Simulation summary

When Cl2 I4 K2 Re1 (I4/mmm) is calculated with SevenNet-0 (machine-learned potential) (remark: doubtful: the cell and its end members may not have kept one structure), the excess enthalpy over a mechanical mixture of Fm-3m K₂ReI₆ and Fm-3m K₂ReCl₆ is 7.529 meV per atom. When K2ReICl5 (I4mm) is calculated with PBE (remark: doubtful: the cell and its end members may not have kept one structure), the excess enthalpy over a mechanical mixture of Fm-3m K₂ReI₆ and Fm-3m K₂ReCl₆ is 15.63 meV per atom.